We ran r²SCAN+rVV10+SOC on TaVSn2 [I4mm] (at 2 GPa) and found that its density of states within about 0.2 eV of the Fermi energy is 0.775 states/eV per atom and its mean Fermi velocity ⟨v_F⟩ is 3.137 10⁵ m/s.

We ran GW (G0W0@r²SCAN) on SbNTe [P21/c] (+2% isotropic strain within the (001) plane) and found that its calculated min. direct gap is 1.695 eV.

When ZnTaN2 [I41/amd] (keeping the MgTaN2 lattice) is calculated with PBEsol, the density of states within about 0.2 eV of the Fermi energy is 0.234 states/eV per atom.

We ran BEEF-vdW on Y2Si2S7 [C2/m] and found that its formation energy per atom is -1.24 eV atom⁻¹.

We ran CHGNet 0.3.0 (machine-learned potential) on CrB-type YSi [Cmcm] (-4.5% uniaxial strain along [010]) and found that its lowest Γ-point phonon frequency excluding acoustic modes (imaginary reported as negative) is 79.66 1/cm.

We ran PBEsol on ZrScV10 [C2/m] and found that its volume per atom is 14.4 Å³ per atom.

We ran r²SCAN on molybdenum trioxide [P63] (+1.2% isotropic strain within the (10-10) plane) and found that its lowest Γ-point phonon frequency excluding acoustic modes (imaginary reported as negative) is 149.1 1/cm, its relative permittivity ε_r (electronic contribution, averaged over directions) is 5.496 and its polarization-averaged long-wavelength refractive index is 2.344. In the lab, unstrained MoO3 (Pnma) shows an electronic permittivity of 5.31 and a refractive index of 2.3.

When PbBr2 [P3m1] is calculated with DD-RSH-CAM, the calculated band gap is 4.04 eV. When PbBr2 (Pnma) is measured, the band gap is 4.23 eV (from exciton spectrum).

We ran PBEsol on Sc2AlHg [Fm-3m] (on the lattice of Sc2AlIn) and found that its lowest Γ-point phonon frequency excluding acoustic modes (imaginary reported as negative) is 109.1 1/cm.

When Ti3NiPd2Ge3 [Amm2] (+3% uniaxial strain along [100]) is calculated with r²SCAN, the maximum distance from Pd to its first-shell neighbors is 3.070 Å and the average Poisson strain is -0.974 %.

We ran r²SCAN+rVV10 on In2AlGaB2P6 [P1] and found that its average electron effective mass is 0.35 mₑ.

We ran LDA+U on YLuPAsO8 [I-4m2] (keeping the YLuVAsO8 lattice) and found that its calculated band gap is 3.86 eV.

When RbKScF5 [Pmmm] (keeping the RbKAlF5 lattice) is calculated with HSE06+BSE, the ground-state direct-exciton binding energy is 3.147 eV, the photon energy of the first optically allowed exciton resonance is 6.062 eV and the refractive index n at 589 nm with electron-hole interaction is 1.520.

When NaLiH4O2BrI [Pm] (at 4 GPa) is calculated with PBEsol (remark: without LO-TO splitting), the highest optical phonon frequency at Γ is 3335 1/cm.

When Sb2S2Te [R-3m] (-1.5% biaxial strain in the (0001) plane) is calculated with PBEsol+D3, the volume per atom is 24.9 Å³ per atom.

We ran HSE06 on TaNiCu [P-6m2] and found that its Debye temperature Θ_D from the average sound velocity is 329.9 K.